Calculated properties

HSE gives CuSc2O in R3m (+1.5% (0001) biaxial strain) a calculated band gap of 0.00 eV.
r²SCAN gives KAgZn3O4 in Cm a calculated smallest direct gap of 0.755 eV.